DFT results

ωB97M-V/SMD//B3LYP-D4 gives the aqueous cleavage of the Si-C bond of Si(OH)3-CH2NH2 (a cluster model of a low-k film, as made or after a plasma) by HF (explicit solvation by 3 further H2O, 1 mol dm⁻³ etchant, by an associative mechanism) (remark: this method missed its lab check) a gas-phase electronic part of the Gibbs energy barrier at 25 °C of 89.4 kJ/mol, a continuum solvation part of the Gibbs energy barrier at 25 °C of 23.0 kJ/mol, a zero-point part of the Gibbs energy barrier at 25 °C of -3.5 kJ/mol, a thermal enthalpy part of the Gibbs energy barrier at 25 °C of -0.8 kJ/mol and an entropic (-TΔS) part of the Gibbs energy barrier at 25 °C of 1.9 kJ/mol.
DFT (r2SCAN) gives hydrogen interstitial (H_i) in a-In-Ga-Zn-O with In:Ga:Zn = 2:3:1 (+1 charge state, Ga–OH–In hydroxyl, d(Ga–O) = 1.88 Å, d(In–O) = 2.15 Å, d(H···O) = 1.94 Å to the next O) (remark: a learned potential made the glass; this method's wavenumbers just missed their lab check) a harmonic O-H stretch wavenumber of 3531 cm-1, a O-H bond length of 0.975 Å and a Bader charge of H of 0.61 e.
HSE06 ΔSCF on r2SCAN geometries predicts that a vacancy of O next to a vacancy of O in HfZrO4 in Pc (polar orthorhombic phase, Hf and Zr in alternate (001) planes, charge -2, on the O site with 2 Hf at 2.04 to 2.13 Å and 1 Zr at 2.17 Å and the O site with 2 Hf at 2.13 to 2.25 Å and 2 Zr at 2.13 to 2.26 Å, atom: O with 2 Hf at 2.06 to 2.15 Å and 2 Zr at 2.06 to 2.82 Å, 4.4 Å from the defect) (remark: such values missed their lab check) has a core-level O 1s binding-energy shift (relative to the same site in the perfect crystal) of -0.68 eV and a core-level O 1s binding-energy shift (relative to the mean over O's sites in the perfect crystal) of -0.44 eV.
DFT (r2SCAN) predicts that an O atom (bonded to 2 In and 2 Zn at 1.89 to 2.38 Å) in amorphous InGaZnO4 of low density (5.24 g/cm³) (defect-free, quenched sample 3) (remark: such values missed their lab check; a learned potential made the glass) has a quadrupole coupling C_Q of ¹⁷O of -2.21 MHz and a field-gradient asymmetry η of 0.86.